Computed values

crystal  space group  system  functional  remark  result
the gas-phase abstraction IrH(CO)4 + Cl → Ir(CO)4 + HCl  -  -  ωB97X-D3(BJ)  -  Ir-H distance (reacting bond in the first reactant) 1.62 Å; Ir-H Mayer bond order (reacting bond in the first reactant) 0.76; Hirshfeld charge on the Ir in the first reactant -0.02 e
bimolecular gas-phase exchange Sc(C2H5)Cl2 + Zn(C2H5)2 → Sc(C2H5)2Cl + Zn(C2H5)Cl  -  -  r2SCAN-D4//ωB97X-D3(BJ)  not checked against measurements  reaction enthalpy at 298 K 61.0 kJ/mol
amorphous In-Zn oxide (In:Zn = 5:1)  -  Zn atom (bonded to 4 O; 3.39 Å from the defect) at an O vacancy holding one H (charge +1; as H on metal; the missing O was bonded to 3 In; nearest metals In at 1.9 Å, In at 2.0 Å, In at 2.1 Å, Zn at 3.5 Å and In at 3.5 Å)  HSE06 on r2SCAN geometries  such values missed their lab check; a learned potential made the glass  quadrupole coupling C_Q of ⁶⁷Zn -25.4 MHz
alpha-TeO2  P41212  Er replacing Te  DD-RSH-CAM  a further charge may be stable; this method missed its lab check  highest stable charge 3 e; lowest stable charge -1 e
h-BN  P63/mmc  Be on B's site next to N on B's site, at the measured lattice, charge 0, spin 1/2, about Cs symmetry, nucleus: B with 3 N at 1.43 to 1.48 Å, 2.47 Å from the atom with the most spin  HSE06  in a test radical the isotropic part was over 25% off the all-electron value  principal ¹¹B hyperfine value (smallest in size) -1.66 MHz; principal ¹¹B hyperfine value (middle in size) -3.48 MHz; principal ¹¹B hyperfine value (largest in size) -4.02 MHz; core-polarization part of the isotropic ¹¹B hyperfine coupling -0.23 MHz
α-Ga2O3 (R-3c) containing 1.3×10²¹ cm⁻³ substitutional Si on Ga sites (3.12% site fraction)  -  neutral dopants in a periodic supercell, undoped r2SCAN lattice parameters, without SOC  r2SCAN  the same calculation in HSE06 missed its lab check  optical effective mass along c (undoped host with as many electrons in rigid bands) 0.454 m_e; optical effective mass perpendicular to c (undoped host with as many electrons in rigid bands) 0.431 m_e
non-crystalline In-Ga oxide of metal composition In:Ga = 2:1  -  O atom (neighbours Ga at 1.99 Å (which has 6 O), In at 2.22 Å (4 O), In at 2.23 Å (6 O), In at 2.36 Å (4 O); 2.64 Å from the defect) at interstitial H (charge -1; as H on metal; nearest metals In at 1.8 Å, In at 2.0 Å, Ga at 2.4 Å, Ga at 3.3 Å and Ga at 3.6 Å)  HSE06 ΔSCF on r2SCAN geometries  not checked against measurements; a learned potential made the glass; usually not the lowest form at this charge; without the cell's charged background, about 0.2 eV higher per unit of positive charge  core-level O 1s binding-energy shift (relative to its element's mean in the defect-free film) -0.78 eV
bare InP(110)  -  C atom (bonded to 3 H and N; one of 6 alike) of intact adsorbed HfCp(NMe2)3, coverage 0.68 per nm²  r2SCAN ΔSCF on r2SCAN+rVV10 geometries  not checked against measurements  core-level C 1s binding-energy shift (relative to C bonded to 3 H and N in gaseous HfCp(NMe2)3) 0.39 eV; initial-state part of the C 1s shift (relative to C bonded to 3 H and N in gaseous HfCp(NMe2)3) 1.21 eV; final-state (screening) part of the C 1s shift (relative to C bonded to 3 H and N in gaseous HfCp(NMe2)3) -0.82 eV
ordered Ga0.875Al0.125As  F-43m, no. 216  Fe_i, alloy with an ordered atomic arrangement  r2SCAN with HSE06 band edges  a lower state may be missing  lowest stable charge 0.00 e
HfN  Fm-3m  dissolved In, rich limits set by the pure elements or spontaneous vacancies, ignoring other compounds  RPBE on r2SCAN geometries  the same calculation in r2SCAN missed its lab check  equilibrium activation energy of diffusion by Hf vacancies, from its most stable site (Hf-rich) 4.86 eV; equilibrium activation energy of diffusion by N vacancies, from its most stable site (Hf-rich) 5.53 eV; equilibrium activation energy of diffusion by Hf vacancies, from its most stable site (N-rich) 4.09 eV; equilibrium activation energy of diffusion by N vacancies, from its most stable site (N-rich) 7.83 eV
CH2CHCH2 on nickel-terminated δ-Ni2Si(100) (axes b < a < c) with a pre-existing silicon coverage of 13.4 atoms per nm²  -  slab cell with a surface area of 1.05 nm²  RPBE//rev-vdW-DF2  the same calculation in rev-vdW-DF2 missed its lab check on clean surfaces  formation energy (against CH4(g) and H2(g)) 2.71 eV; change in adsorption energy from the clean surface (positive if weaker) -0.22 eV
GaF3 bulk phase  R-3c  etch reaction GaF3(s) + 2 CH3SH(g) → GaF(SCH3)2(g) + 2 HF(g)  rev-vdW-DF2//r2SCAN+rVV10  only r2SCAN+rVV10 has a lab check's verdict  overall reaction energy per atom removed 1.76 eV
amorphous mixed oxide of indium, gallium and zinc in the atomic proportions 2:3:1  -  Ga atom (bonded to 5 O at 1.84 to 2.29 Å) (the higher in coupling of 2 such), pristine structure from quench run 7  r2SCAN with semicore states  such values missed their lab check; a learned potential made the glass  quadrupole coupling C_Q of ⁷¹Ga 20.0 MHz
amorphous mixed oxide of indium, gallium and zinc in the atomic proportions 4:2:3  -  nearest metal to an H on metal at interstitial H (charge -1)  LAK ΔSCF on r2SCAN geometries  not checked against measurements; a learned potential made the glass; without the cell's charged background, about 0.2 eV higher per unit of positive charge; some sites include a lasting rearrangement of the glass; most sites probably have a lower form  core-level Zn 2p binding-energy shift (relative to its element's mean in the defect-free film, mean over 8 sites where that is Zn) -0.03 eV
germanium  Fd-3m, no. 227  ordered alloy with O substituting for 1 of 16 Ge atoms, [111] tensile test of neutral orthorhombic Imm2 Ge15O, all but the axial stress relaxed  r2SCAN  the cell distorts with no load, and only one orientation of that was followed  transverse strain (perpendicular to the load and to [01-1], at 1% tensile strain) -0.1 %; transverse strain (perpendicular to the load and to [01-1], at 2.5% tensile strain) -0.4 %; transverse strain (perpendicular to the load and to [01-1], at 5% tensile strain) -0.7 %; transverse strain (perpendicular to the load and to [01-1], at 7.5% tensile strain) -1.0 %; transverse strain (perpendicular to the load and to [01-1], at 10% tensile strain) -1.0 %; transverse strain (perpendicular to the load and to [01-1], at 12.5% tensile strain) -1.3 %
interstitial H in amorphous In-W oxide (In:W = 5:1)  -  mean over samples  HSE06 + transition-state theory with r2SCAN prefactors  a learned potential made the glass; the activation energy is too high, to judge by measurements on In-Ga-Zn oxides  log10 of the defect's diffusivity in cm²/s (at 100 °C, Fermi level at the conduction band minimum, with trapping at charge -1) -18.9; log10 of the defect's diffusivity in cm²/s (at 200 °C, Fermi level at the conduction band minimum, with trapping at charge -1) -15.2; log10 of the defect's diffusivity in cm²/s (at 300 °C, Fermi level at the conduction band minimum, with trapping at charge -1) -12.7; log10 of the defect's diffusivity in cm²/s (at 400 °C, Fermi level at the conduction band minimum, with trapping at charge -1) -11.0
clean AlN(10-10)  -  Cl atom (bonded to N of the surface) of reacted Cl2 (split into Cl (on Al) and Cl (on N)), coverage 1.08 × 10¹⁴ cm⁻²  HSE06 ΔSCF on r2SCAN+rVV10 geometries  its lab check passed, but had no case like this; other products may be lower; less sure, as electrons probably drifted into a level that the hole pulls down  core-level Cl 2p3/2 binding energy (from the vacuum level of the adsorbate-free surface, calibrated to one measured line) 205.61 eV
clean ZrN(100) surface  -  ordered monolayer of the phosphonic acid C8H19O3P (R-PO(OH)2 → RPO3H* + ½ H2, R = octyl)  optB88-vdW on rev-vdW-DF2 geometries  not checked against measurements; a small difference, which magnifies errors  reaction energy per added molecule (on going from 3.18 to 3.82 per nm², negative if favourable) -4.9 eV; reaction energy per added molecule (on going from 3.82 to 4.77 per nm², negative if favourable) -5.1 eV
alpha-cristobalite SiO2 (101) surface carrying 4.9 × 10¹⁴ single silanols/cm²  -  band of the antisymmetric Si-C stretch of CH3 bonded to Si (mixed with the motion of the slab's own bonds; rock of CH3 bonded to Si; 2 modes per cell) at the reacting site before the step O-SiMe3* + ZrCl4 → O-ZrCl3* + SiMe3Cl (earlier: SiMe3(NMe2) binds at O-H and loses NMe2 as HNMe2), 1.6 nm² per periodic cell  PBEsol  -  mean length of the stretching bonds 1.864 Å
interstitial H near the interface of SiO2 on Si(110)  -  1.3 Å into the amorphous SiO2 from interface 1, bonded to 2 Si at charge +1, bonded to 1 Si at charge -1  TASK  one site in one model; a metastable level in HSE06; its rebonding leaves an atom further out short of a bond; its depth differs with its charge; the same calculation in HSE06 missed its lab check  transition level above valence band of Si (+1/0) 0.59 eV
clean Si0.5Ge0.5(100)-p(2×2) surface with buckled dimers  -  one impact of a neutral 15 eV Ar atom, impact along the surface normal, aimed at 0.1 Å from the centre of the broadest gap between the top-lying atoms, b = 0.51 Å relative to Ge 2.9 Å below the top and b = 1.52 Å relative to Ge 4.3 Å below the top, slab at 0 K, depths from the host's highest atom, sign negative above it  r2SCAN molecular dynamics  one trajectory, not a mean  distance from the projectile to its nearest atom (at 48.7 fs) 1.90 Å; distance from the projectile to its nearest atom (at 63.6 fs) 2.37 Å; distance from the projectile to its nearest atom (at 91.8 fs) 2.51 Å; distance from the projectile to its nearest atom (at 121.5 fs) 2.87 Å; distance from the projectile to its nearest atom (at 161 fs) 3.38 Å; distance from the projectile to its nearest atom (at 186.6 fs) 4.01 Å
rutile titania  P4_2/mnm, no. 136  Ir_Ti, charge +3, spin 1, about D2h symmetry, nucleus: O with 1 Ir at 1.88 Å and 2 Ti at 2.09 Å, 1.88 Å from the atom with the most spin, mean of 4 alike  HSE06  the ground state is unsure  principal ¹⁷O hyperfine value (smallest in size) 12.7 MHz; principal ¹⁷O hyperfine value (middle in size) -13.2 MHz; principal ¹⁷O hyperfine value (largest in size) -33.3 MHz; core-polarization part of the isotropic ¹⁷O hyperfine coupling 19.4 MHz
amorphous In2O3  -  O atom (of a hydroxyl; neighbours In at 2.22 Å (which has 5 O), In at 2.30 Å (6 O), In at 2.38 Å (6 O); H at 0.980 Å; 0.98 Å from the defect) at interstitial H (charge +1; as a hydroxyl; nearest metals In at 2.4 Å, In at 2.6 Å, In at 2.7 Å, In at 2.9 Å and In at 3.0 Å), 1 eV broadening, energy scale calibrated to ZnO's measured peak  LAK with a full core hole on r2SCAN geometries  not checked against measurements; a learned potential made the glass  peak cross-section of the O K-edge absorption (1st of 2 peaks) 1.07 Mb; peak cross-section of the O K-edge absorption (2nd of 2 peaks) 0.37 Mb
a-InGaZnO4 at a low density of 4.75 g/cm³  -  In atom (bonded to 6 O; to 5 O without the defect; 2.99 Å from the defect) at interstitial H (charge -1; as a hydroxyl; nearest metals Zn at 2.6 Å, Zn at 2.7 Å, In at 3.0 Å, Ga at 3.5 Å and In at 3.8 Å)  r2SCAN  such values missed their lab check, which had only other elements; a learned potential made the glass; the structure isn't a minimum in HSE06; metals trap two of the electrons, and in HSE06 such forms are almost never as stable as charge +1; includes a lasting rearrangement of the glass  quadrupole coupling C_Q of ¹¹⁵In -290 MHz; field-gradient asymmetry η 0.83
adsorbate-free Ta (110) facet  -  adsorbed product of the step SiH3* → SiH2* + H* (earlier: SiH4 dissociates at its bond to H), coverage 0.81 × 10¹⁴ cm⁻²  r2SCAN on r2SCAN+rVV10 geometries  the product may have lower forms  work function with the adsorbate 4.81 eV
BPSG with an atomic ratio B:P:Si = 3:2:14 (modeled as Si28B6P4O75)  -  reaction Si-O + CH3OH → Si-OCH3 + H-O of one molecule with one Si-O bond, at one 1.63 Å bond selected for a low transition-state energy, attacked Si coordinated by 4 O, leaving O by 1 P and 1 Si, Si–O–P angle 151°  PBE0-D3(BJ) on r2SCAN+rVV10 geometries  not checked against measurements; the glass is a bond-switching model  energy of the molecule beside the bond before it reacts (relative to the free gas and the empty glass) -0.55 eV
non-crystalline Ga-Zn oxide of metal composition Ga:Zn = 5:1  -  Ga atom (bonded to 5 O at 1.87 to 2.12 Å), pristine structure from quench run 5  r2SCAN with semicore states  such values missed their lab check; a learned potential made the glass  quadrupole coupling C_Q of ⁷¹Ga -15.3 MHz
[Ru(C2H3O2)(OH)(H2O)4](aq)  -  octahedral, singlet, ligand bound by 1 carboxyl O; ligand, in any protonation state: acetate  B3LYP-D4/C-PCM with 12 explicit outer waters  -  mean bond length from Ru to the ligand's carboxyl O 2.109 Å; mean bond length from Ru to hydroxide 2.144 Å; mean bond length from Ru to water 2.162 Å; number of hydrogen bonds donated to the outer waters 7; number of hydrogen bonds accepted from the outer waters 7
first saddle point along the path for aqueous-phase Si–N cleavage by H2PO4⁻ in a Si(NHSiH3)2(NH2)–NHSiH3 cluster representing silicon nitride  -  3 further explicit waters, etchant at 1 mol/L, associative path; at this point: Si-O forms  ωB97M-V/SMD//B3LYP-D4  -  Si-N Wiberg bond order (bond to the leaving group) 0.74; intrinsic atomic orbital charge on the central Si 1.73 e; intrinsic atomic orbital charge on the leaving N -1.18 e; Si-O Wiberg bond order (forming bond) 0.16
N3Ta4  I4/mmm, no. 139  Sn_Ta, NaCl-type lattice with ordered vacancies, most favourable of the nonequivalent sites  PBEsol on r2SCAN geometries  not checked against measurements  solution energy (against bulk Sn and bulk Ta) 4.46 eV
hydroxylated rutile SnO2(110), with 4.7 terminal OH and 4.7 bridging OH per nm²  -  ordered monolayer of the silanetriol C8H20O3Si (O-H* + R-Si(OH)3 → O-Si(OH)2R* + H2O, R = octyl)  optB88-vdW on rev-vdW-DF2 geometries  not checked against measurements; sensitive to the slab's thickness; the silanes aren't cross-linked; a small difference, which magnifies errors  reaction energy per added molecule (on going from 3.11 to 4.66 per nm², negative if favourable) -0.6 eV
bilayer of BiTeCl (Te-Bi-Cl from the bottom) midway between AbC AcB and AbC BaC stacking  -  site order: bottom to top, uppercase = anion  r2SCAN+rVV10  not checked against measurements  energy relative to AbC AcB stacking 16.37 meV per unit cell; interlayer spacing between the facing atomic planes 3.222 Å; electrostatic potential step (vacuum above minus below) -1919.5 mV